compound & system & method & remark & result \\
\hline
elementary step AlH2I* + * → AlH2* + I* on Mo(110) & - & harmonic transition-state theory on RPBE//rev-vdW-DF2 & - & log10 of the site-normalized backward rate constant in s⁻¹ at unit coverages, 300 °C 9.6; log10 γ at 300 °C, γ = reaction probability per gas-surface collision 0.0 \\
the reaction MoCl* → Mo* + Cl* on Si-terminated tetragonal MoSi2(112) precovered with 7.3 Si per nm² & 1.24 nm² cell & harmonic transition-state theory on RPBE//rev-vdW-DF2 & the surface itself rearranges; the layer rearranges into a lower form than its reference; the saddle has no imaginary mode on a rigid slab; the layer rearranges into a higher form than its reference, and a lower one may exist; the search may have missed a lower arrangement of the layer; the products may have a lower form, or attract & log10 of the site-normalized backward rate constant in s⁻¹ at unit coverages, 300 °C 9.5 \\
the reaction Zn(C2H5)* + RuOF4* → Zn(C2H5)F* + RuOF3* on Ru(0001) & - & harmonic transition-state theory on optB88-vdW//rev-vdW-DF2 & the same calculation in rev-vdW-DF2 missed its lab check on barriers & log10 of the site-normalized backward rate constant in s⁻¹ at unit coverages, 300 °C 8.5 \\
splitting of chemisorbed CH2CHCHCH2 into adsorbed CH2CHCHCH and a hydrogen adatom on Si-terminated C54-type TiSi2(111) & - & harmonic transition-state theory on rev-vdW-DF2 & this method missed its lab check on barriers; the surface itself rearranges & log10 of the site-normalized backward rate constant in s⁻¹ at unit coverages, 300 °C 5.1 \\